Computed values

1. RbPb2CeCl8 (P2/m): r2SCAN+U Vzz at the Rb nucleus 1.98 ×10²¹ V/m², asymmetry parameter of the electric field gradient at Rb 0.25, Rb quadrupolar coupling constant CQ (absolute value) 6.40 MHz, max. NQR freq. (Rb) 3.23 MHz, Vzz at the Pb nucleus -9.89 ×10²¹ V/m², asymmetry parameter of the electric field gradient at Pb 0.92
2. hexagonal Sc₃CuIn₃Si₂ (P6̄2m, No. 189): r2SCAN meta-GGA ε2^inter(0.5 eV) 22, ε2^inter(0.75 eV) 23, ε2^inter(1 eV) 27, ε2^inter(1.25 eV) 38, ε2^inter(1.5 eV) 29, ε2^inter(2 eV) 23
3. hexagonal LaCd₃P₃ (P6₃/mmc, No. 194): r2SCAN meta-GGA volume 24.4 A^3/atom
4. LaY5P6 (C2/m): r2SCAN meta-GGA Vzz at the La nucleus 0.14 ×10²¹ V/m², asymmetry parameter of the electric field gradient at La 0.66, La quadrupolar coupling constant CQ (absolute value) 0.678 MHz, max. NQR freq. (La) 0.139 MHz